First-principles data

glassy Ge₂₄Sb₃₇Se₃₉ / r²SCAN+rVV10 (remark: a learned potential made the glass) / harmonic heat capacity (100 K): 0.198 J/(g K) / harmonic heat capacity (150 K): 0.230 J/(g K) / harmonic heat capacity (200 K): 0.245 J/(g K) / harmonic heat capacity (250 K): 0.252 J/(g K) / harmonic heat capacity (300 K): 0.257 J/(g K) / harmonic heat capacity (400 K): 0.261 J/(g K)
amorphous Zr73Al27 / DFT-r2SCAN (remark: a learned potential made the glass) / harmonic heat capacity (100 K): 0.215 J/(g K) / harmonic heat capacity (150 K): 0.268 J/(g K) / harmonic heat capacity (200 K): 0.294 J/(g K) / harmonic heat capacity (250 K): 0.308 J/(g K) / harmonic heat capacity (300 K): 0.317 J/(g K) / harmonic heat capacity (400 K): 0.325 J/(g K)
glassy Si₀.₅₅B₀.₄₅OxNy (N/(N+O) = 0.5) / r²SCAN+rVV10 (remark: a learned potential made the glass; the cells have voids) / harmonic heat capacity (500 K): 1.07 J/(g K) / harmonic heat capacity (600 K): 1.16 J/(g K)
amorphous Zr43Ti38Nb19 oxide / r²SCAN+rVV10 (remark: a learned potential made the glass) / harmonic heat capacity (500 K): 0.629 J/(g K) / harmonic heat capacity (600 K): 0.651 J/(g K)